{"compound": "Mg4InPTe4", "space_group": "#4", "method": "HSE06", "volume per atom [Å^3/atom]": 31.9}
{"compound": "Sr3SnO4(O2)", "space_group": "#14", "method": "r2SCAN", "volume per atom [Å^3/atom]": 14.9}
{"compound": "Mo2O5F2", "space_group": "#1", "method": "r2SCAN+U+rVV10", "volume per atom [Å^3/atom]": 14.0}
{"compound": "Ag2HgSnTe4", "space_group": "P-42m", "method": "PBEsol", "volume per atom [Å^3/atom]": 32.9}
{"compound": "RhZnAl2", "space_group": "#164", "method": "r2SCAN", "volume per atom [Å^3/atom]": 15.0}
{"compound": "Nb2WB2", "space_group": "#127", "method": "r2SCAN", "volume per atom [Å^3/atom]": 12.3}
{"compound": "MoP2", "space_group": "#6", "method": "r2SCAN", "volume per atom [Å^3/atom]": 16.9}
{"compound": "IrPS", "space_group": "#29", "method": "r2SCAN+rVV10", "volume per atom [Å^3/atom]": 15.1}